Calculated properties

PbZrO3 (Pbam), Sn on Pb's site, on the 4g site with 4 O neighbours at a mean 2.50 Å
functional: r2SCAN
distance from the Sn atom to its nearest neighbour, O (charge -4): 2.40 Å
displacement of the Sn atom from the lattice site (charge -4): 0.77 Å